Calculated properties

formula & symmetry & theory & volume [Å³ per atom] \\
\hline
Ti$_{3}$Nb$_{2}$Sn$_{3}$ & P6$_{3}$/mcm, no. 193 & r2SCAN & 19.7 \\